First-principles data

Na2CaHfS4 (space group P2/m, monoclinic) by DFT (r2SCAN) => electron occupation of the 5d subshell per hafnium atom 2.5, electron occupation of the 3p subshell per sulfur atom 5.1, occupied S 3p band center relative to the valence band maximum -1.96 eV
Ag5SbSe5 (space group C2/m, monoclinic) by DFT (r2SCAN) => electron occupation of the 4d subshell per silver atom 9.8, centre of gravity of the occupied Ag 4d states with respect to the Fermi energy -3.99 eV, electron occupation of the 5s subshell per antimony atom 1.8, centre of gravity of the occupied Sb 5s states with respect to the Fermi energy -9.06 eV, electron occupation of the 5p subshell per antimony atom 2.5, electron occupation of the 4p subshell per selenium atom 4.7
Y11In9Ga4 (space group Cmmm) by DFT (r2SCAN) => electron occupation of the 4d subshell per yttrium atom 2.1, centre of gravity of the occupied Y 4d states with respect to the Fermi energy -1.83 eV, electron occupation of the 5s subshell per indium atom 1.1, centre of gravity of the occupied In 5s states with respect to the Fermi energy -5.76 eV, electron occupation of the 5p subshell per indium atom 2.2, centre of gravity of the occupied In 5p states with respect to the Fermi energy -2.23 eV
MnNiPdAu (space group I-4m2, tetragonal) by DFT (r2SCAN) => electron occupation of the 3d subshell per manganese atom 5.5, centre of gravity of the occupied Mn 3d states with respect to the Fermi energy -3.03 eV, electron occupation of the 3d subshell per nickel atom 8.9, centre of gravity of the occupied Ni 3d states with respect to the Fermi energy -1.48 eV, electron occupation of the 4d subshell per palladium atom 9.4, centre of gravity of the occupied Pd 4d states with respect to the Fermi energy -3.02 eV
Ra4LaIr3O12 (space group C2/m) by DFT (r2SCAN) => electron occupation of the 5d subshell per lanthanum atom 1.4, occupied La 5d band center relative to the valence band maximum -3.91 eV, electron occupation of the 4f subshell per lanthanum atom 0.3, occupied La 4f band center relative to the valence band maximum -2.80 eV, electron occupation of the 5d subshell per iridium atom 6.6, occupied Ir 5d band center relative to the valence band maximum -4.10 eV
C13H14FIN2 (space group P-1) by r2SCAN+rVV10 => electron occupation of the 5p subshell per iodine atom 4.9, occupied I 5p band center relative to the valence band maximum -1.83 eV, electron occupation of the 2p subshell per fluorine atom 5.2, occupied F 2p band center relative to the valence band maximum -6.56 eV
K4LiReO6 (space group C2/m, monoclinic) by DFT (r2SCAN) => electron occupation of the 3p subshell per potassium atom 5.9, occupied K 3p band center relative to the valence band maximum -12.18 eV, electron occupation of the 5d subshell per rhenium atom 3.8, occupied Re 5d band center relative to the valence band maximum -4.39 eV, electron occupation of the 2p subshell per oxygen atom 5.0, occupied O 2p band center relative to the valence band maximum -1.70 eV
Ba2(C2HO4)2(C2O4)·2H2O (space group P21/c, monoclinic) by r2SCAN+rVV10 => electron occupation of the 2p subshell per oxygen atom 4.8, occupied O 2p band center relative to the valence band maximum -3.50 eV
Ba3Pd2Ag2Zn4 (space group P-3m1, trigonal) by DFT (r2SCAN) => electron occupation of the 5p subshell per barium atom 6.0, centre of gravity of the occupied Ba 5p states with respect to the Fermi energy -13.96 eV, electron occupation of the 4d subshell per palladium atom 9.7, centre of gravity of the occupied Pd 4d states with respect to the Fermi energy -2.80 eV, electron occupation of the 4d subshell per silver atom 9.9, centre of gravity of the occupied Ag 4d states with respect to the Fermi energy -5.13 eV
AgPuO4 (space group C2/m) by r2SCAN+U => electron occupation of the 4d subshell per silver atom 9.5, centre of gravity of the occupied Ag 4d states with respect to the Fermi energy -2.85 eV, electron occupation of the 6d subshell per plutonium atom 1.5, centre of gravity of the occupied Pu 6d states with respect to the Fermi energy -4.30 eV, electron occupation of the 5f subshell per plutonium atom 4.8, centre of gravity of the occupied Pu 5f states with respect to the Fermi energy -2.48 eV
Gd5Fe2B6 (space group R-3m, rhombohedral) by DFT (r2SCAN) => electron occupation of the 5d subshell per gadolinium atom 2.2, centre of gravity of the occupied Gd 5d states with respect to the Fermi energy -1.90 eV, electron occupation of the 4f subshell per gadolinium atom 7.0, centre of gravity of the occupied Gd 4f states with respect to the Fermi energy -5.12 eV, electron occupation of the 3d subshell per iron atom 6.8, centre of gravity of the occupied Fe 3d states with respect to the Fermi energy -2.26 eV
PbPaWO6 (space group P-31c) by DFT (r2SCAN) => electron occupation of the 6s subshell per lead atom 1.9, occupied Pb 6s band center relative to the valence band maximum -8.01 eV, electron occupation of the 6p subshell per lead atom 0.8, occupied Pb 6p band center relative to the valence band maximum -5.98 eV, electron occupation of the 6d subshell per protactinium atom 1.5, occupied Pa 6d band center relative to the valence band maximum -6.33 eV
NaNbO2 (space group P63/mmc, hexagonal) by DFT (r2SCAN) => electron occupation of the 4d subshell per niobium atom 3.3, occupied Nb 4d band center relative to the valence band maximum -3.80 eV, electron occupation of the 2p subshell per oxygen atom 5.0, occupied O 2p band center relative to the valence band maximum -5.67 eV
La6FeAg2 (space group P21/c, monoclinic) by DFT (r2SCAN) => electron occupation of the 4d subshell per silver atom 9.7, centre of gravity of the occupied Ag 4d states with respect to the Fermi energy -5.08 eV
Mg4In2Bi (space group Cmcm, orthorhombic) by DFT (r2SCAN) => electron occupation of the 6p subshell per bismuth atom 4.2, centre of gravity of the occupied Bi 6p states with respect to the Fermi energy -2.70 eV
C8H18BrLiN2O4 (space group Fdd2, orthorhombic) by r2SCAN+rVV10 => electron occupation of the 2p subshell per carbon atom 2.7, occupied C 2p band center relative to the valence band maximum -5.42 eV, electron occupation of the 2p subshell per oxygen atom 4.8, occupied O 2p band center relative to the valence band maximum -3.24 eV, electron occupation of the 2p subshell per nitrogen atom 3.0, occupied N 2p band center relative to the valence band maximum -6.78 eV
C8H20AlNO (space group P-1, triclinic) by r2SCAN+rVV10 => electron occupation of the 2p subshell per carbon atom 3.2, occupied C 2p band center relative to the valence band maximum -4.14 eV, electron occupation of the 2p subshell per oxygen atom 4.7, occupied O 2p band center relative to the valence band maximum -4.41 eV
CaBiNiO(PO4)2 (space group Pnma) by r2SCAN+U => electron occupation of the 3p subshell per phosphorus atom 1.0, centre of gravity of the occupied P 3p states with respect to the Fermi energy -5.84 eV, electron occupation of the 2p subshell per oxygen atom 5.1, centre of gravity of the occupied O 2p states with respect to the Fermi energy -3.56 eV
TbWO4Br (space group P-1, triclinic) by DFT (r2SCAN) => electron occupation of the 5d subshell per terbium atom 1.2, occupied Tb 5d band center relative to the valence band maximum -3.90 eV, electron occupation of the 5d subshell per tungsten atom 3.1, occupied W 5d band center relative to the valence band maximum -5.26 eV, electron occupation of the 2p subshell per oxygen atom 4.8, occupied O 2p band center relative to the valence band maximum -3.75 eV
DyGa3 (space group R-3m, rhombohedral) by DFT (r2SCAN) => electron occupation of the 5d subshell per dysprosium atom 2.4, centre of gravity of the occupied Dy 5d states with respect to the Fermi energy -2.67 eV, electron occupation of the 4s subshell per gallium atom 1.1, centre of gravity of the occupied Ga 4s states with respect to the Fermi energy -6.25 eV, electron occupation of the 4p subshell per gallium atom 2.0, centre of gravity of the occupied Ga 4p states with respect to the Fermi energy -3.47 eV
PaPuP2 (space group R-3m, rhombohedral) by DFT (r2SCAN) => electron occupation of the 6d subshell per protactinium atom 3.0, electron occupation of the 5f subshell per protactinium atom 1.6, centre of gravity of the occupied Pa 5f states with respect to the Fermi energy -1.41 eV, electron occupation of the 6d subshell per plutonium atom 2.4, electron occupation of the 5f subshell per plutonium atom 5.3, centre of gravity of the occupied Pu 5f states with respect to the Fermi energy -1.17 eV
Fr2NaYbAt6 (space group Fm-3m, cubic) by r2SCAN+rVV10 => electron occupation of the 5d subshell per ytterbium atom 1.9, centre of gravity of the occupied Yb 5d states with respect to the Fermi energy -3.51 eV, electron occupation of the 4f subshell per ytterbium atom 13.3, centre of gravity of the occupied Yb 4f states with respect to the Fermi energy -1.05 eV, electron occupation of the 6p subshell per astatine atom 5.5, centre of gravity of the occupied At 6p states with respect to the Fermi energy -1.24 eV
Ca2Ru2Si2B (space group C2/m, monoclinic) by DFT (r2SCAN) => electron occupation of the 4d subshell per ruthenium atom 7.6, centre of gravity of the occupied Ru 4d states with respect to the Fermi energy -2.73 eV, electron occupation of the 3p subshell per silicon atom 3.1, centre of gravity of the occupied Si 3p states with respect to the Fermi energy -2.92 eV, electron occupation of the 2p subshell per boron atom 2.4, centre of gravity of the occupied B 2p states with respect to the Fermi energy -2.83 eV
Bi2SbAs3 (space group Pmmn, orthorhombic) by r2SCAN+rVV10 => electron occupation of the 5p subshell per antimony atom 2.8, centre of gravity of the occupied Sb 5p states with respect to the Fermi energy -3.93 eV, electron occupation of the 4s subshell per arsenic atom 1.8, centre of gravity of the occupied As 4s states with respect to the Fermi energy -10.75 eV, electron occupation of the 4p subshell per arsenic atom 3.6, centre of gravity of the occupied As 4p states with respect to the Fermi energy -3.03 eV